DFT results

We ran rev-vdW-DF2 with spin-orbit coupling on the InSe(1L)/Ga2Te3(1L) stack (polar Ga2Te3, α-In2Se3 prototype) (1×1 polar layer strained to the 1×1 InSe lattice, with its polarization and tetrahedrally coordinated side toward the overlayer) (remark: not checked against measurements; rough, as the gap is nearly or fully closed) and found that its valence band maximum at 0.09 of the way from Γ to M relative to the upper vacuum level is -4.656 eV, its layer 1 character of the valence-band maximum (bottom layer = 1) is 90 %, its layer 2 character of the valence-band maximum (bottom layer = 1) is 10 %, its conduction band minimum (CBM) relative to the top-side vacuum level, at 0.96 of the way from Γ to M is -4.700 eV, its fraction of the CBM probability density in layer 1 from the bottom is 95 % and its fraction of the CBM probability density in layer 2 from the bottom is 5 %.
We ran optB86b-vdW on a 3-layer stack of H-MoTe2 in AbA BcB AbA stacking (atomic planes listed from the bottom, A/B/C for anions and a/b/c for cations) (remark: not checked against measurements) and found that its valence band edge referenced to the upper vacuum level is -4.946 eV and its E_CBM − E_vac (top side) is -4.029 eV.
We ran r2SCAN+rVV10 on a 5-layer stack of WS2 in AbA BcB CbC AcA CbC stacking (atomic planes listed from the bottom, A/B/C for anions and a/b/c for cations) (remark: not checked against measurements) and found that its valence band edge Ev at the zone centre relative to the vacuum above the top surface is -5.340 eV, its layer 1 character of the valence-band maximum (bottom layer = 1) is 6 %, its layer 2 character of the valence-band maximum (bottom layer = 1) is 28 %, its layer 3 character of the valence-band maximum (bottom layer = 1) is 39 %, its layer 4 character of the valence-band maximum (bottom layer = 1) is 22 % and its layer 5 character of the valence-band maximum (bottom layer = 1) is 5 %.
When a WS2/MoS2/WS2 sandwich structure in the AbA/BcB/CbC configuration (bottom/middle/top) (registry given bottom first, anions in caps, strained to a shared lattice constant a) is calculated with r2SCAN+rVV10 (remark: not checked against measurements), the valence band edge Ev at the zone centre relative to the vacuum above the top surface is -5.509 eV, the layer 1 character of the valence-band maximum (bottom layer = 1) is 22 %, the layer 2 character of the valence-band maximum (bottom layer = 1) is 51 %, the layer 3 character of the valence-band maximum (bottom layer = 1) is 27 %, the K-valley conduction band edge Ec relative to the vacuum level on the upper side is -4.367 eV and the fraction of the CBM probability density in layer 1 from the bottom is 0.00 %.